- Lu2Sc2SiBiTe2 in C2/m: r2SCAN total magnetic moment per atom 0.00 μ_B/atom
- Ti₂WOs in Fm-3m: r2SCAN total magnetic moment per atom 0.00 μ_B/atom
- AlSiAsO₅ in P-1: r2SCAN total magnetic moment per atom 0.00 μ_B/atom
- Rb₃KBa₂Cu₂ in P3: r2SCAN total magnetic moment per atom 0.00 μ_B/atom
- Ca₂RuC₆ in R-3m: HSE06 total magnetic moment per atom 0.00 μ_B/atom
- copper(I) oxide in Fd-3m: r2SCAN total magnetic moment per atom 0.00 μ_B/atom
- NiBe₃ in Pmma: r2SCAN total magnetic moment per atom 0.00 μ_B/atom
- Mg₁₈O₁₇(O₂) in P-3m1: HSE06 total magnetic moment per atom 0.00 μ_B/atom
- HfNbN₂ in P6₃/mmc: r2SCAN total magnetic moment per atom 0.00 μ_B/atom
- Ni₂RhIr₂ in Cm: r2SCAN+rVV10 total magnetic moment per atom 0.00 μ_B/atom
- BaPb₂F₆ in P-62m: r2SCAN+rVV10 total magnetic moment per atom 0.00 μ_B/atom
- terbium metaborate in Pbcn: r2SCAN (remark: 4f moments left out) total magnetic moment per atom 0.00 μ_B/atom
- Cu₃GeTaNb₂O₁₁ in C2/c: r2SCAN total magnetic moment per atom 0.00 μ_B/atom
- Ca₂LuInSe₄ in Cmmm: r2SCAN total magnetic moment per atom 0.00 μ_B/atom
- MoNi in Pmma: PBEsol total magnetic moment per atom 0.00 μ_B/atom
- Rh₁₃Ag₃In₁₄ in P4/mmm: r2SCAN total magnetic moment per atom 0.00 μ_B/atom
- aluminum oxide in R-3: r2SCAN total magnetic moment per atom 0.00 μ_B/atom
- NaPbP in P6₃mc: rev-vdW-DF2 total magnetic moment per atom 0.00 μ_B/atom
- zinc gallate in R-3: r2SCAN total magnetic moment per atom 0.00 μ_B/atom
- Li₈Ag₄BiSb₃ in P-43m: r2SCAN+rVV10 total magnetic moment per atom 0.00 μ_B/atom
- Ti₈C₄N₃ in C2/m: r2SCAN total magnetic moment per atom 0.00 μ_B/atom
- PbCu2MgSnTe4 in Cm: r2SCAN+rVV10 total magnetic moment per atom 0.00 μ_B/atom
- LiGaGe2As4 in I-42m: r2SCAN total magnetic moment per atom 0.00 μ_B/atom
- In₆ReO₁₂ in R-3: r2SCAN (remark: the magnetic order is undecided) total magnetic moment per atom 0.05 μ_B/atom